BaCu2GeTe4 (space group Ama2) / r2SCAN+rVV10 / E_f -0.6 eV atom⁻¹
ilmenite-type CaSnO3 / r²SCAN / high-frequency dielectric constant ε_∞ (r2SCAN) 3.58